First-principles data

- Al1 In1 Sc1 Ti1 (I4/mmm), in the unit cell of ZrScInAl: PBEsol+DMFT long-time d-shell moment in the paramagnet (maximum over sites) 0.952 μ_B, largest instantaneous d-shell magnetic moment 1.829 μ_B, quasiparticle mass enhancement 1.950
- Ta3Mn2Fe (P4/mmm): PBEsol+DMFT long-time d-shell moment in the paramagnet (maximum over sites) 0.616 μ_B, largest instantaneous d-shell magnetic moment 1.774 μ_B, quasiparticle mass enhancement 1.543
- Co1 I1 Te1 (Pmmn), external pressure of 3 GPa: PBEsol+DMFT long-time d-shell moment in the paramagnet (maximum over sites) 0.195 μ_B, largest instantaneous d-shell magnetic moment 1.336 μ_B, quasiparticle mass enhancement 1.473
- PdHgS2 (P3m1): PBEsol+DMFT long-time d-shell moment in the paramagnet (maximum over sites) 0.059 μ_B, largest instantaneous d-shell magnetic moment 0.992 μ_B, quasiparticle mass enhancement 1.060